r2SCAN run on B35 iron germanide, (0001) surface finished: WF = 5.0 eV
r2SCAN run on tetragonal SnIn2ZnP4 (I-42m) finished: electronic dielectric permittivity εel (r2SCAN meta-GGA) = 10.15